When a surface Ru atom (bonded to 9 Ru, and to C and O of the adsorbate; 0.1 Å above the adsorbate-free surface's top heavy atom) beside intact adsorbed butanal on bare Ru(0001) (coverage 0.99 per nm²) is calculated with r2SCAN+rVV10, the shortest Ru-Ru bond distance is 2.62 Å, the longest Ru–Ru bond is 2.78 Å, the surface–adsorbate Ru–C bond length is 2.16 Å and the surface–adsorbate Ru–O bond length is 2.28 Å.
When the gas-phase reaction ReMe(CO)5 → ReMe(CO)4 + CO is calculated with a collision-limit estimate on PBE0-D3(BJ) (remark: not checked against measurements), the log10 k∞ (s⁻¹), upper bound, 200 °C is 0.7, the log10 k∞ (s⁻¹), upper bound, 300 °C is 3.9 and the log10 k∞ (s⁻¹), upper bound, 400 °C is 6.1.
We ran ωB97M-V//ωB97X-D3(BJ) on the gas-phase F-loss channel [CoF2Cl]⁺ → [CoFCl]⁺ + F (remark: not checked against measurements; a ground state's spin is unsure) and found that its fragmentation energy at 0 K is 1.86 eV.
We ran RPBE ΔSCF on r2SCAN+rVV10 geometries on a surface Ir atom (bonded to 9 Ir, and to C and Co of the adsorbate; 1.1 Å below the adsorbate-free surface's top heavy atom; one of 2 alike) beside reacted dicobalt hexacarbonyl tert-butylacetylene (split into C10H10Co2O4 (on Ir), CO (on Ir and O) and CO2 (with O from the slab, with no bond to the surface)) on Ir(111)-(2×2) with 0.25 ML of O in fcc sites (areal coverage of 0.98 per square nanometer) (remark: its lab check passed, but had no case like this; other products may be lower) and found that its Fermi-referenced Ir 4f7/2 XPS binding energy calibrated to a single measured peak is 60.66 eV and its XPS chemical shift of Ir 4f7/2 from the substrate component is -0.15 eV.
When the gas-phase reaction In(NMe2)2(OiPr) → In(NMe2)2 + OiPr is calculated with a collision-limit estimate on ωB97M(2)//PBE0-D3(BJ) (remark: not checked against measurements), the log10 k∞ (s⁻¹), upper bound, 200 °C is -15.2, the log10 k∞ (s⁻¹), upper bound, 300 °C is -9.0 and the log10 k∞ (s⁻¹), upper bound, 400 °C is -4.7.
When the reaction Mo(CO)6 → Mo(CO)5* + CO at a full inhibitor layer of CF3COOH (bound by CF3COOH + OH* → C2O2F3* + H2O; 3.4 per nm²), less one molecule per cell, on non-crystalline SiO2 with 4.1 surface OH groups per square nanometer (A = 1.45 nm², P = 10 Pa) is calculated with transition-state theory on ωB97M-V//r2SCAN+rVV10 (remark: not checked against measurements; one patch of a glass that a learned potential made; the slab has a lower form; with estimated vibrations), the kB T² d ln k/dT for the reaction from the adsorbed state at 250 °C is 1.31 eV, the log10 of the first-order rate constant for reaction of the adsorbed species, in s⁻¹, at 250 °C is -0.4, the log10 of the reverse rate constant in s⁻¹ at 250 °C is 7.4, the Arrhenius activation energy for desorption of the gaseous product at 250 °C is 0.12 eV, the lg(k_des/s⁻¹) for gaseous product desorption, T = 250 °C is 12.4 and the log10 of the reactive sticking probability at 250 °C is -11.2.
We ran r2SCAN+rVV10 on the etch step *WBr2 + *Br → WBr3(g) (the W is an adatom, and takes Br from the terrace) on W(110) + 0.9 Br nm⁻² (terrace) (1.13 nm² supercell) (remark: not checked against measurements) and found that its energy barrier is 1.44 eV and its reverse barrier from the adsorbed products is 0.27 eV.
When interstitial Na in beta-Ga2O3 (chemical potentials referenced to the elemental phases) is calculated with r2SCAN with HSE06 band edges (remark: a lower state may be missing; not checked against measurements), the E_form (EF at midgap) is 0.22 eV and the defect charge state q (EF at midgap) is 1 e.
When the band of the Si-H stretch of SiH bonded to two Cl and Si (one mode per cell) at the reacting site after the step SiH2Cl2(g) → SiHCl2* + H* (at the two atoms of one dimer (bare Si and bare Si)) on clean Si0.75Ge0.25(001)-2×1 (2.4 nm² cell) is calculated with rev-vdW-DF2 (remark: the product may have lower forms), the band position (harmonic approximation) is 2130 cm-1.
We ran rev-vdW-DF2 on an ordered monolayer of the thiol C12H26S (R-SH → RS* + ½ H2, R = dodecyl) on clean copper (111) surface (remark: this kind of calculation missed its lab check; without the metal adatoms that real thiolates bind) and found that its coverage Γ of lowest E per molecule (tested at 3.64, 4.55 and 5.21) is 3.64 molecules/nm².
When GaMe3 adsorbed on Si(100)-(2×1), with one OH and one H on each dimer, and every OH on the same side of the row (adsorbed as the whole molecule, 0.85 per square nanometre) is calculated with r2SCAN+rVV10, the deformation energy of the substrate is 0.10 eV, the adsorbate strain energy (distortion/interaction analysis) is 0.14 eV, the interaction energy of the deformed adsorbate and surface is -1.14 eV and the ΔEc,nl on adsorption (nonlocal dispersion term) is -0.32 eV.
When antipolar orthorhombic (Pbca) HfO2 with Al on 6.25% of the cation sites and F on 3.12% of the anion sites (stress-free, one quasi-random Hf30Al2O62F2 cell) is calculated with r2SCAN+rVV10 (remark: not checked against measurements), the minimum pseudocubic lattice parameter is 4.980 Å, the pseudocubic lattice parameter bpc, with apc ≤ bpc ≤ cpc is 5.040 Å and the longest cell edge in the pseudocubic setting is 5.187 Å.
We ran HSE06 on r2SCAN geometries on a Zn atom (bonded to 4 O; 2.98 Å from the defect) at an O vacancy (charge 0; the missing O was bonded to 1 In and 1 Ga; nearest metals Ga at 1.6 Å, In at 1.7 Å, Ga at 2.8 Å, Zn at 3.0 Å and Ga at 3.7 Å) in amorphous 1:4:1 indium-gallium-zinc oxide (remark: such values missed their lab check; a learned potential made the glass) and found that its ⁶⁷Zn quadrupolar coupling constant C_Q is 14.6 MHz.
When the gas-phase dissociation AlH2(OtBu)⁺ → AlH2 + OtBu⁺ (rearranged) is calculated with ωB97M-V//ωB97X-D3(BJ) (remark: not checked against measurements), the fragmentation energy at 0 K is 1.61 eV.
We ran optB88-vdW//rev-vdW-DF2 on SiF/Mo(111) (supercell area of 1.2 nm²) (remark: a forced packing, past saturation) and found that its adlayer formation energy per adsorbate at 13.3 nm⁻², from HF(g), SiH4(g) and H2(g) is -2.07 eV.
When the reaction Ni(CH2CHCH2)(Cp)* → Ni(CH2CHCH)(Cp)* + H* on Ni/Si-terminated NiSi(111) precovered with 2.6 Si per nm² (1.16 nm² cell) is calculated with harmonic transition-state theory on rev-vdW-DF2 (remark: this method missed its lab check on clean surfaces' barriers; may be too fast, as any rise to the separated fragments isn't counted), the log10(k1/s⁻¹), forward step, T = 200 °C is 3.9, the log10(k1/s⁻¹), forward step, T = 300 °C is 5.5, the log10(k1/s⁻¹), forward step, T = 400 °C is 6.7 and the log10 of the reactive sticking coefficient at 300 °C is 0.0.